Relaxed structures from a DFT study of the reaction RhCl(PF3)2* → RhCl(PF3)* + PF3* on Rh(111) precovered with 11.4 Al per nm²

They can include metastable forms and reference structures, such as a clean host or a free molecule. Learned potentials proposed many of the starting structures, and made any amorphous part.

A slab (Al18Rh100), relaxed in rev-vdW-DF2 with the first 50 atoms held:
118
Lattice="13.4753 0 0 -6.7377 11.67 0 0 0 27.5" pbc="T T F"
Rh 0 1.556 6
Rh 2.695 1.556 6
Rh 5.39 1.556 6
Rh 8.085 1.556 6
Rh 10.78 1.556 6
Rh -1.347 3.89 6
Rh 1.348 3.89 6
Rh 4.043 3.89 6
Rh 6.738 3.89 6
Rh 9.433 3.89 6
Rh -2.695 6.224 6
Rh 0 6.224 6
Rh 2.695 6.224 6
Rh 5.39 6.224 6
Rh 8.085 6.224 6
Rh -4.043 8.558 6
Rh -1.347 8.558 6
Rh 1.348 8.558 6
Rh 4.043 8.558 6
Rh 6.738 8.558 6
Rh -5.39 10.892 6
Rh -2.695 10.892 6
Rh 0 10.892 6
Rh 2.695 10.892 6
Rh 5.39 10.892 6
Rh 1.348 0.778 8.2
Rh 4.043 0.778 8.2
Rh 6.738 0.778 8.2
Rh 9.433 0.778 8.2
Rh 12.128 0.778 8.2
Rh 0 3.112 8.2
Rh 2.695 3.112 8.2
Rh 5.39 3.112 8.2
Rh 8.085 3.112 8.2
Rh 10.78 3.112 8.2
Rh -1.347 5.446 8.2
Rh 1.348 5.446 8.2
Rh 4.043 5.446 8.2
Rh 6.738 5.446 8.2
Rh 9.433 5.446 8.2
Rh -2.695 7.78 8.2
Rh 0 7.78 8.2
Rh 2.695 7.78 8.2
Rh 5.39 7.78 8.2
Rh 8.085 7.78 8.2
Rh -4.043 10.114 8.2
Rh -1.347 10.114 8.2
Rh 1.348 10.114 8.2
Rh 4.043 10.114 8.2
Rh 6.738 10.114 8.2
Rh 4.049 2.33 10.343
Rh 9.423 6.995 10.347
Rh 2.695 0.002 10.351
Rh 5.4 0.004 10.361
Rh 1.346 2.335 10.361
Rh 6.739 2.332 10.382
Rh 9.429 2.333 10.35
Rh 12.123 2.333 10.382
Rh 0.005 4.672 10.381
Rh 2.699 4.673 10.37
Rh 5.396 4.663 10.358
Rh 8.078 4.672 10.366
Rh 10.775 4.67 10.355
Rh -1.347 7.007 10.352
Rh 1.354 7.003 10.352
Rh 4.053 6.998 10.373
Rh 6.742 6.998 10.37
Rh -2.69 9.335 10.357
Rh 0 9.331 10.375
Rh 2.687 9.343 10.352
Rh 5.399 9.331 10.369
Rh 8.083 9.335 10.364
Rh -6.737 11.667 10.384
Rh 1.347 11.665 10.372
Rh 4.043 11.668 10.352
Rh 2.68 1.563 12.555
Rh 8.094 1.561 12.603
Rh 10.76 1.556 12.601
Rh 1.339 3.901 12.626
Rh 4.042 3.896 12.56
Rh 6.728 3.908 12.644
Rh 9.425 3.888 12.557
Rh -2.705 6.234 12.554
Rh 0.001 6.249 12.6
Rh 2.699 6.22 12.621
Rh 5.395 6.222 12.626
Rh 8.075 6.244 12.649
Rh -1.377 8.54 12.609
Rh 1.362 8.531 12.597
Rh -4.055 8.561 12.569
Rh 4.051 8.556 12.574
Rh 6.729 8.553 12.628
Rh -2.706 10.886 12.551
Rh -0.006 10.875 12.639
Rh 2.729 10.894 12.617
Rh 5.388 10.896 12.6
Rh 0.001 1.568 12.671
Rh 5.365 1.56 12.669
Rh -1.373 3.913 12.659
Rh -5.374 10.886 12.674
Al 2.797 9.246 14.548
Al 8.218 0.037 14.575
Al 11.93 0.688 14.603
Al 1.521 0.831 14.625
Al 6.763 2.36 14.61
Al 3.815 2.468 14.568
Al 10.571 3.105 14.583
Al 0.001 3.189 14.635
Al 8.151 4.697 14.576
Al 4.112 5.295 14.592
Al 1.356 5.596 14.592
Al -1.425 5.765 14.587
Al -3.942 7.108 14.561
Al 5.318 7.76 14.59
Al -0.024 9.073 14.56
Al -3.754 9.93 14.595
Al 6.716 10.078 14.625
Al -1.464 11.55 14.593
